At the r2SCAN level, F4 H2 Hf1 K2 (space group Amm2) shows a D<sub>calc</sub> of 4.793 g cm⁻³, a ⟨d<sub>NN</sub>⟩ of 2.190 angstrom, an a-axis lattice constant of 3.296 angstrom, a b-axis length of 11.08 angstrom, a cell parameter along the c axis of 6.351 angstrom and a nearest-neighbor distance averaged over H atoms of 2.052 angstrom. According to r2SCAN, Mg6 O2 S3 Se1 Te2 Zn2 (space group Pmm2) has a D<sub>calc</sub> of 3.564 g cm⁻³, a ⟨d<sub>NN</sub>⟩ of 2.250 angstrom, an a-axis lattice constant of 4.075 angstrom, a b-axis length of 8.222 angstrom, a cell parameter along the c axis of 10.28 angstrom and a nearest-neighbor distance averaged over Zn atoms of 2.343 angstrom. At the r2SCAN level, C4 Cr1 V5 (space group Cm) shows a D<sub>calc</sub> of 6.139 g cm⁻³, a ⟨d<sub>NN</sub>⟩ of 1.993 angstrom, an a-axis lattice constant of 9.330 angstrom, a b-axis length of 2.908 angstrom, a cell parameter along the c axis of 7.076 angstrom and a conventional-cell β of 90.94 °. According to r2SCAN, Ca2La2Ir8As5P3 (space group Imm2) has a D<sub>calc</sub> of 10.49 g cm⁻³, a ⟨d<sub>NN</sub>⟩ of 2.533 angstrom, an a-axis lattice constant of 5.664 angstrom, a b-axis length of 5.666 angstrom, a cell parameter along the c axis of 23.32 angstrom and a mean bond length at the P site for 4-fold coordination of 2.333 angstrom. According to r2SCAN, Al1 Ru4 Ti3 (space group Pmmm) has a D<sub>calc</sub> of 8.451 g cm⁻³, a ⟨d<sub>NN</sub>⟩ of 2.616 angstrom, an a-axis lattice constant of 3.057 angstrom, a b-axis length of 4.290 angstrom, a cell parameter along the c axis of 8.613 angstrom and a mean bond length at the Ti site for 8-fold coordination of 2.636 angstrom. At the r2SCAN level, Ag1 Ba1 Pb1 Zn2 (space group Imm2) shows a D<sub>calc</sub> of 7.651 g cm⁻³, a ⟨d<sub>NN</sub>⟩ of 2.862 angstrom and a mean bond length at the Pb site for 5-fold coordination of 2.854 angstrom. At the PBEsol level, Fe3Co6Ni2Pd4 (space group Cm) shows a D<sub>calc</sub> of 9.920 g cm⁻³, a ⟨d<sub>NN</sub>⟩ of 2.480 angstrom, an a-axis lattice constant of 4.448 angstrom, a b-axis length of 7.696 angstrom, a cell parameter along the c axis of 10.53 angstrom and a conventional-cell β of 98.56 °. According to r2SCAN, Cd2 La1 Mg2 Sr3 (space group I4mm) has a D<sub>calc</sub> of 4.167 g cm⁻³, a ⟨d<sub>NN</sub>⟩ of 3.482 angstrom, an a-axis lattice constant of 5.754 angstrom, a cell parameter along the c axis of 32.51 angstrom, a mean bond length at the Mg site for 8-fold coordination of 3.523 angstrom and a mean bond length at the Cd site for 8-fold coordination of 3.524 angstrom. At the HSE06 level, FeRuAl6 (space group Pmn21) shows a D<sub>calc</sub> of 4.115 g cm⁻³, a ⟨d<sub>NN</sub>⟩ of 2.377 angstrom, an a-axis lattice constant of 6.412 angstrom, a b-axis length of 6.334 angstrom, a cell parameter along the c axis of 6.335 angstrom and a mean bond length at the Fe site for 9-fold coordination of 2.450 angstrom. According to HSE06+D3, S2 Sb1 (space group C2/m) has a D<sub>calc</sub> of 4.235 g cm⁻³, a ⟨d<sub>NN</sub>⟩ of 2.313 angstrom, an a-axis lattice constant of 15.17 angstrom, a b-axis length of 3.892 angstrom, a cell parameter along the c axis of 11.82 angstrom and a conventional-cell β of 123.3 °. At the HSE06 level, Ag5 Na7 O16 Sb4 (space group P2) shows a D<sub>calc</sub> of 5.655 g cm⁻³, a ⟨d<sub>NN</sub>⟩ of 2.103 angstrom, an a-axis lattice constant of 6.855 angstrom, a b-axis length of 7.020 angstrom, a cell parameter along the c axis of 8.806 angstrom and a conventional-cell β of 90.05 °. At the r2SCAN level, Ag1 Cd2 In1 S4 (space group Cm) shows a D<sub>calc</sub> of 4.769 g cm⁻³, a ⟨d<sub>NN</sub>⟩ of 2.489 angstrom, an a-axis lattice constant of 15.14 angstrom, a b-axis length of 4.132 angstrom, a cell parameter along the c axis of 7.196 angstrom and a conventional-cell β of 117.1 °. According to r2SCAN, chalcopyrite CdSiAs<sub>2</sub> (space group I-42d) has a D<sub>calc</sub> of 5.033 g cm⁻³, a ⟨d<sub>NN</sub>⟩ of 2.436 angstrom, an a-axis lattice constant of 5.918 angstrom, a cell parameter along the c axis of 10.94 angstrom and a mean bond length at the As site for 4-fold coordination of 2.507 angstrom. As measured, it has a density of 5.12 g/cm³ (chalcopyrite, X-ray density, X-ray diffraction) and a = 5.884, c = 10.882 Å (chalcopyrite, 298 K). At the r2SCAN level, C3 Si5 Sn2 (space group Cm) shows a D<sub>calc</sub> of 4.271 g cm⁻³, a ⟨d<sub>NN</sub>⟩ of 2.033 angstrom, an a-axis lattice constant of 11.74 angstrom, a b-axis length of 3.568 angstrom, a cell parameter along the c axis of 8.777 angstrom and a conventional-cell β of 118.9 °. At the r2SCAN level, Ag2 Cu3 Sc1 (space group R3m) shows a D<sub>calc</sub> of 8.284 g cm⁻³, a ⟨d<sub>NN</sub>⟩ of 2.632 angstrom, an a-axis lattice constant of 4.959 angstrom, a cell parameter along the c axis of 12.74 angstrom, a mean bond length at the Cu site for 6-fold coordination of 2.507 angstrom and a mean bond length at the Ag site for 6-fold coordination of 2.732 angstrom. According to PBEsol, CrMnFeNi5 (space group Immm) (remark: doubtful) has a D<sub>calc</sub> of 8.745 g cm⁻³, a ⟨d<sub>NN</sub>⟩ of 2.459 angstrom, an a-axis lattice constant of 4.919 angstrom, a b-axis length of 4.931 angstrom, a cell parameter along the c axis of 7.144 angstrom and a mean bond length at the Fe site for 12-fold coordination of 2.484 angstrom. At the r2SCAN level, Al2 Cd1 Ga6 Pd6 (space group R-3) shows a D<sub>calc</sub> of 8.179 g cm⁻³, a ⟨d<sub>NN</sub>⟩ of 2.531 angstrom, an a-axis lattice constant of 7.460 angstrom, a cell parameter along the c axis of 15.46 angstrom, a mean bond length at the Al site for 6-fold coordination of 2.573 angstrom and a mean bond length at the Cd site for 6-fold coordination of 2.701 angstrom. At the r2SCAN level, Ir1 Ni1 Pt1 Ru1 Si4 (space group Ima2) shows a D<sub>calc</sub> of 10.42 g cm⁻³, a ⟨d<sub>NN</sub>⟩ of 2.391 angstrom, an a-axis lattice constant of 7.035 angstrom, a b-axis length of 5.935 angstrom, a cell parameter along the c axis of 10.07 angstrom and a mean bond length at the Ir site for 6-fold coordination of 2.474 angstrom. According to r2SCAN, Ba3SrCa2Pd3Ag3 (space group C2) has a D<sub>calc</sub> of 5.673 g cm⁻³, a ⟨d<sub>NN</sub>⟩ of 3.018 angstrom, an a-axis lattice constant of 10.35 angstrom, a b-axis length of 11.67 angstrom, a cell parameter along the c axis of 6.403 angstrom and a conventional-cell β of 112.3 °. At the r2SCAN level, W2AlGe3 (space group Amm2) shows a D<sub>calc</sub> of 11.30 g cm⁻³, a ⟨d<sub>NN</sub>⟩ of 2.680 angstrom, an a-axis lattice constant of 4.668 angstrom, a b-axis length of 4.668 angstrom, a cell parameter along the c axis of 8.259 angstrom and a mean bond length at the Ge site for 10-fold coordination of 2.721 angstrom. At the r2SCAN level, Cu1 Mn2 Ni2 Pd1 (space group I4/mmm) shows a D<sub>calc</sub> of 8.601 g cm⁻³, a ⟨d<sub>NN</sub>⟩ of 2.542 angstrom, an a-axis lattice constant of 4.212 angstrom, a cell parameter along the c axis of 17.29 angstrom, a mean bond length at the Pd site for 14-fold coordination of 2.719 angstrom and a mean bond length at the Ni site for 14-fold coordination of 2.722 angstrom. At the r2SCAN level, Mo1 N6 Nb5 (space group P-31m) shows a D<sub>calc</sub> of 8.353 g cm⁻³, a ⟨d<sub>NN</sub>⟩ of 2.218 angstrom, an a-axis lattice constant of 5.043 angstrom, a cell parameter along the c axis of 5.818 angstrom, a mean bond length at the Mo site for 6-fold coordination of 2.213 angstrom and a mean bond length at the Nb site for 6-fold coordination of 2.225 angstrom. At the r2SCAN level, Ni4Co3In3 (space group P2/m) shows a D<sub>calc</sub> of 8.346 g cm⁻³, a ⟨d<sub>NN</sub>⟩ of 2.457 angstrom, an a-axis lattice constant of 5.039 angstrom, a b-axis length of 4.125 angstrom, a cell parameter along the c axis of 7.292 angstrom and a conventional-cell β of 97.12 °. At the r2SCAN level, Al5 Co2 Ni1 Pt1 Ru1 (space group Amm2) shows a D<sub>calc</sub> of 8.100 g cm⁻³, a ⟨d<sub>NN</sub>⟩ of 2.486 angstrom, an a-axis lattice constant of 3.040 angstrom, a b-axis length of 4.050 angstrom, a cell parameter along the c axis of 20.23 angstrom and a mean bond length at the Ni site for 8-fold coordination of 2.554 angstrom. According to r2SCAN+D3(BJ), C2 F6 Si1 Ti6 (space group P-31m) has a D<sub>calc</sub> of 4.180 g cm⁻³, a ⟨d<sub>NN</sub>⟩ of 2.066 angstrom, an a-axis lattice constant of 5.504 angstrom, a cell parameter along the c axis of 6.862 angstrom, a mean bond length at the C site for 6-fold coordination of 2.124 angstrom and a mean bond length at the Si site for 6-fold coordination of 2.370 angstrom. According to PBEsol, Zn4Si4Bi6SbP (space group P1) has a D<sub>calc</sub> of 6.604 g cm⁻³, a ⟨d<sub>NN</sub>⟩ of 2.537 angstrom, an a-axis lattice constant of 7.342 angstrom, a b-axis length of 7.420 angstrom, a cell parameter along the c axis of 8.656 angstrom and a mean bond length at the Sb site for 4-fold coordination of 2.577 angstrom. At the r2SCAN level, Ag1 Au3 Pd4 Zn2 (space group Amm2) shows a D<sub>calc</sub> of 13.44 g cm⁻³, a ⟨d<sub>NN</sub>⟩ of 2.690 angstrom, an a-axis lattice constant of 4.147 angstrom, a b-axis length of 4.156 angstrom, a cell parameter along the c axis of 18.00 angstrom and a mean bond length at the Au site for 12-fold coordination of 2.890 angstrom. At the r2SCAN+rVV10 level, B4 F4 Ge1 O6 Sn1 (space group Cm) shows a D<sub>calc</sub> of 4.264 g cm⁻³, a ⟨d<sub>NN</sub>⟩ of 1.532 angstrom, an a-axis lattice constant of 10.23 angstrom, a b-axis length of 7.715 angstrom, a cell parameter along the c axis of 4.456 angstrom and a conventional-cell β of 115.8 °. According to r2SCAN, Ba2 Ge1 O14 Si3 Zn4 (space group Pm) has a D<sub>calc</sub> of 4.428 g cm⁻³, a ⟨d<sub>NN</sub>⟩ of 1.783 angstrom, an a-axis lattice constant of 7.613 angstrom, a b-axis length of 6.646 angstrom, a cell parameter along the c axis of 7.654 angstrom and a conventional-cell β of 117.4 °. At the r2SCAN level, Ge1 Ni3 Sc2 (space group P6<sub>3</sub>/mmc) shows a D<sub>calc</sub> of 6.658 g cm⁻³, a ⟨d<sub>NN</sub>⟩ of 2.564 angstrom, an a-axis lattice constant of 4.997 angstrom, a cell parameter along the c axis of 7.810 angstrom and a mean bond length at the Ge site for 6-fold coordination of 2.445 angstrom. At the r2SCAN level, Co1 Fe1 Ir1 Ti3 (space group I4/mmm) shows a D<sub>calc</sub> of 8.975 g cm⁻³, a ⟨d<sub>NN</sub>⟩ of 2.604 angstrom, an a-axis lattice constant of 4.284 angstrom, a cell parameter along the c axis of 18.17 angstrom, a mean bond length at the Ir site for 13-fold coordination of 2.792 angstrom and a mean bond length at the Co site for 13-fold coordination of 2.791 angstrom. At the r2SCAN level, Hf1 O1 Zr1 (space group Cmmm) shows a D<sub>calc</sub> of 10.05 g cm⁻³, a ⟨d<sub>NN</sub>⟩ of 2.192 angstrom, a mean bond length at the Zr site for 3-fold coordination of 2.274 angstrom and a mean bond length at the Hf site for 3-fold coordination of 2.244 angstrom.